{"formula": "Bi2O2Te", "sg": "I4/mmm", "case": "(101) surface, 11.4 Å film", "xc": "DFT-r2SCAN", "ionisation energy [eV]": 4.1}